DFT results

When Lu2ZnPtO6 [C2/m] is calculated with DFT-PBEsol (remark: doubtful: two programs disagree under PBEsol), the electron effective mass is 1.03 mₑ.

We ran SOGGA11 on Ba4Sn3O10 [I4/mmm] (remark: doubtful: it includes the strain energy of another functional's geometry) and found that its enthalpy of formation is -1.88 eV atom⁻¹.

When double perovskite Sr2AlTaO6 [Fm-3m] is calculated with mBJ, the hole effective mass (harmonic mean over directions) is 1.301 mₑ and the median optical excitation energy is 10.68 eV.

We ran DFT-r2SCAN on Rh₃Te₄ [C2/m] and found that its DOS near EF (about ±0.2 eV) is 0.450 states/eV per atom.

When Ta2NbN3 [P-6] (-1.5% biaxial strain in the (0001) plane) is calculated with DFT-r2SCAN, the unit-cell edge length a is 5.137 Å, the length of lattice vector c is 2.937 Å, the crystallographic density Dx is 12.29 g/cm^3, the average nearest-neighbor distance is 2.064 Å, the d_min(N–first shell) is 2.017 Å and the maximum distance from N to its first-shell neighbors is 2.167 Å.

When AlY₄LaO₉ [Cm] is calculated with SevenNet-0 (machine-learned potential), the enthalpy of formation is -3.41 eV atom⁻¹.

When Fe5Co3 [I4/mmm] is calculated with MACE-MPA-0 (machine-learned potential), the VRH shear modulus G is 108.9 GPa, the E_VRH is 279.6 GPa, the elastic tensor component C11 is 380.6 GPa, the elastic tensor component C12 is 99.43 GPa, the elastic tensor component C13 is 165.7 GPa and the elastic tensor component C33 is 312.8 GPa.

We ran MACE-MPA-0 (machine-learned potential) on Cd₆S₂Se₃Te [Cm] (-1.6% (001) biaxial strain) and found that its strain energy is 2.470 meV atom⁻¹ and its average in-plane stress (tensile positive) is -0.832 GPa.